Relaxed structures from a DFT study of the aqueous equilibrium [Au(NH2OH)(H2O)]⁺ ⇌ [Au(NH2OH)(OH)] + H⁺; ligand, in any protonation state: hydroxylamine

They can include metastable forms and fragments. Learned potentials proposed many of the starting structures.

A dissolved species (1 Au, 4 H, 1 N and 2 O atoms, singlet), relaxed in B3LYP-D4 in a continuum of water:
8
pbc="F F F"
Au -0.473 -0.849 0.134
N -0.035 1.09 -0.425
O 0.87 1.83 0.391
H -0.892 1.656 -0.426
H 0.333 1.125 -1.385
O -0.959 -2.709 0.704
H 1.5 1.176 0.741
H -0.344 -3.318 0.266

A dissolved species (1 Au, 4 H, 1 N and 2 O atoms, singlet), relaxed in B3LYP-D4 in a continuum of water:
8
pbc="F F F"
Au -0.28 -0.907 -0.2
N 0.216 1.095 -0.305
O 0.478 1.785 0.914
H 1.079 1.215 -0.849
H -0.511 1.629 -0.8
O -0.834 -2.832 -0.11
H -0.035 -3.369 -0.226
H -0.112 1.384 1.575

A dissolved species (1 Au, 4 H, 1 N and 2 O atoms, singlet), relaxed in B3LYP-D4 in a continuum of water:
8
pbc="F F F"
Au 0.231 -0.674 -0.651
N 0.282 0.98 0.588
O -0.951 1.525 1.051
H 0.761 1.756 0.115
H 0.83 0.772 1.433
O 0.206 -2.238 -1.905
H 0.287 -3.041 -1.367
H -1.645 0.921 0.737

A dissolved species (1 Au, 4 H, 1 N and 2 O atoms, singlet), relaxed in B3LYP-D4 in a continuum of water:
8
pbc="F F F"
Au 0.97 0.548 -0.074
N -0.717 -0.627 -0.251
O -1.304 -0.962 0.999
H -0.485 -1.503 -0.739
H -1.427 -0.144 -0.817
O 2.649 1.634 0.082
H -2.086 -1.512 0.802
H 2.4 2.567 -0.003

A dissolved species (1 Au, 4 H, 1 N and 2 O atoms, singlet), relaxed in B3LYP-D4 in a continuum of water:
8
pbc="F F F"
Au 0.255 -0.704 -0.621
N 0.276 0.956 0.608
O -0.964 1.398 1.154
H 0.695 1.764 0.13
H 0.862 0.774 1.431
O 0.25 -2.273 -1.87
H 0.266 -3.076 -1.327
H -1.64 1.16 0.496

A dissolved species with 12 outer waters (1 Au, 28 H, 1 N and 14 O atoms, singlet), relaxed in B3LYP-D4 in a continuum of water:
44
pbc="F F F"
Au -0.335 -1.55 -0.585
N -0.785 0.413 -0.204
O -2.148 0.751 0.028
H -0.441 1.07 -0.932
H -0.269 0.665 0.657
O 0.207 -3.477 -0.951
H -0.437 -4.048 -0.503
H -2.697 0.156 -0.57
O -3.607 -0.779 -1.544
H -3.829 -1.601 -1.079
H -3.094 -1.068 -2.344
O 2.34 -3.472 0.719
H 1.573 -3.545 0.085
H 2.515 -4.377 1.016
O -0.459 2.58 3.04
H -1.297 2.049 3.009
H -0.452 3.03 3.898
O 0.138 3.978 0.707
H -0.115 3.506 1.535
H -0.458 4.741 0.664
O -0.456 -3.573 -3.555
H -0.194 -3.604 -2.591
H -0.867 -4.431 -3.736
O 1.245 0.798 1.837
H 0.753 1.367 2.468
H 1.343 -0.098 2.241
O -2.193 -1.459 -3.763
H -1.592 -2.245 -3.698
H -2.761 -1.637 -4.527
O 1.539 -1.785 2.751
H 1.842 -2.401 2.036
H 2.196 -1.878 3.457
O -2.664 1.028 2.71
H -2.556 0.172 3.151
H -2.546 0.837 1.749
O 0.206 2.621 -1.749
H 1.145 2.349 -1.873
H 0.197 3.122 -0.902
O 2.816 1.707 -1.973
H 3.423 2.284 -2.46
H 3.103 1.77 -1.026
O 3.463 1.822 0.681
H 2.659 1.473 1.149
H 3.549 2.74 0.979

A dissolved species (1 Au, 5 H, 1 N and 2 O atoms, charge +1, singlet), relaxed in B3LYP-D4 in a continuum of water:
9
pbc="F F F"
Au 0.501 0.206 -0.097
N -1.318 -0.701 -0.321
O -2.359 -0.313 0.561
H -1.69 -0.494 -1.256
H -1.226 -1.725 -0.266
O 2.343 1.149 0.164
H -1.958 -0.274 1.448
H 2.649 1.621 -0.632
H 3.059 0.53 0.4

A dissolved species (1 Au, 5 H, 1 N and 2 O atoms, charge +1, singlet), relaxed in B3LYP-D4 in a continuum of water:
9
pbc="F F F"
Au -0.195 0.221 -0.636
N -0.306 -0.591 1.236
O 0.908 -0.479 1.957
H -0.553 -1.587 1.165
H -1.05 -0.126 1.774
O -0.152 1.025 -2.558
H 0.754 -0.904 2.823
H 0.197 1.934 -2.587
H 0.398 0.507 -3.173

A dissolved species (1 Au, 5 H, 1 N and 2 O atoms, charge +1, singlet), relaxed in B3LYP-D4 in a continuum of water:
9
pbc="F F F"
Au -0.194 0.208 -0.641
N -0.315 -0.547 1.254
O 0.935 -0.562 1.919
H -0.679 -1.51 1.221
H -0.976 0.013 1.811
O -0.142 0.953 -2.586
H 0.775 -0.947 2.801
H 0.091 1.899 -2.629
H 0.506 0.493 -3.151

A dissolved species with 12 outer waters (1 Au, 29 H, 1 N and 14 O atoms, charge +1, singlet), relaxed in B3LYP-D4 in a continuum of water:
45
pbc="F F F"
Au -0.84 2.125 -1.47
N -0.896 0.984 0.217
O 0.271 1.146 1.017
H -0.974 -0.018 -0.048
H -1.719 1.201 0.811
O -0.772 3.29 -3.17
H 0.193 0.49 1.773
H 0.136 3.21 -3.609
H -1.456 3 -3.841
O 0.055 -0.676 2.951
H -0.001 -0.321 3.851
H -0.835 -1.084 2.755
O -2.282 -1.633 2.086
H -1.974 -1.844 1.173
H -2.699 -2.448 2.452
O 3.281 2.33 -2.198
H 3.497 3.086 -1.632
H 2.971 1.62 -1.577
O -2.587 2.511 -4.958
H -3.206 3.222 -5.192
H -3.15 1.802 -4.607
O -3.466 -3.853 3.212
H -4.225 -4.184 2.706
H -2.868 -4.615 3.277
O 1.626 3.109 -4.197
H 1.686 2.433 -4.889
H 2.226 2.793 -3.469
O 4.178 -0.635 1.372
H 4.439 -0.019 2.073
H 3.511 -1.233 1.786
O -1.167 -1.831 -0.401
H -1.586 -2.095 -1.233
H -0.205 -2.081 -0.479
O 2.446 0.344 -0.534
H 3.137 0.088 0.125
H 1.699 0.675 0.015
O 1.478 -2.311 -0.494
H 1.817 -1.404 -0.67
H 1.714 -2.456 0.449
O 2.136 -2.285 2.223
H 2.255 -3.038 2.821
H 1.383 -1.758 2.588
O -3.202 0.968 1.981
H -3.047 1.38 2.844
H -2.977 0.016 2.11

A dissolved species with 12 outer waters (1 Au, 28 H, 1 N and 14 O atoms, singlet), relaxed in B3LYP-D4 in a continuum of water:
44
pbc="F F F"
Au 0.506 1.05 -1.087
N -0.386 1.041 0.758
O -1.794 0.808 0.726
H 0.039 0.288 1.332
H -0.279 1.939 1.271
O 1.289 0.879 -2.949
H -1.946 0.125 0
H 1.466 1.752 -3.33
O -2.132 -1.07 -1.103
H -1.498 -1.738 -0.737
H -1.766 -0.87 -1.992
O 0.984 -2.787 -2.596
H 1.812 -2.252 -2.618
H 0.325 -2.201 -3.03
O 0.757 -1.318 1.977
H 1.634 -1.394 2.379
H 0.117 -1.73 2.619
O -0.225 -2.795 -0.152
H 0.311 -2.832 -0.985
H 0.282 -2.265 0.504
O 0.83 5.451 0.681
H 1.383 6.09 1.156
H 1.445 4.986 0.064
O -1.202 -2.413 3.481
H -1.847 -1.674 3.374
H -1.494 -3.104 2.842
O -0.751 -0.8 -3.598
H -1.092 -0.76 -4.504
H -0.043 -0.106 -3.535
O 2.398 4.009 -1.073
H 3.275 3.794 -0.719
H 1.935 3.151 -1.106
O 3.145 -1.034 -2.794
H 2.53 -0.249 -2.858
H 3.63 -0.905 -1.966
O -0.242 3.479 2.25
H 0.172 4.211 1.728
H 0.326 3.375 3.029
O -1.78 -4.318 1.513
H -2.695 -4.286 1.193
H -1.249 -3.867 0.814
O -2.878 -0.25 3.05
H -2.483 0.168 2.249
H -2.811 0.423 3.744
